Simulation summary

We ran RPBE on an O vacancy near the interface of amorphous HfO2 on amorphous Al2O3 (1.9 Å into the amorphous HfO2 from interface 1, total charge 0, reaction: the O vacancy + H2 → 2 H on its cations) (remark: one path at one site in one model; not checked against measurements) and found that its ΔEIS vs. neutral site + H₂(g) is 0.47 eV, its TS energy referenced to the separated reactants, neutral site and gas-phase H₂ is 0.56 eV and its ΔEFS vs. neutral site + H₂(g) is -0.66 eV.
When near-interface oxygen vacancy in a-SiO₂/a-InGaZnO₄ (0.8 Å into the amorphous InGaZnO4 from interface 1, total charge 0, reaction: among the atoms of the O vacancy + H2, a step that breaks Ga-H, In-O, In-O, In-Si and O-H and forms Ga-H, In-O, In-O and Si-H) is calculated with r2SCAN+rVV10 (remark: one path at one site in one model; not checked against measurements), the ΔEIS vs. neutral site + H₂(g) is -0.55 eV and the ΔEFS vs. neutral site + H₂(g) is -0.81 eV.